Simulation summary

| Compound | System | Functional | Energy barrier for the surface reaction from the adsorbed initial state [eV] | Transition-state level on the energy profile, with the gas-phase reactant as zero [eV] |
|---|---|---|---|---|
| the reaction dmbd* → CH3C(CH2)C(CH2)CH2* + H* on Ru(10-15) | dmbd: 2,3-dimethylbutadiene | RPBE//rev-vdW-DF2 | 0.72 | -0.94 |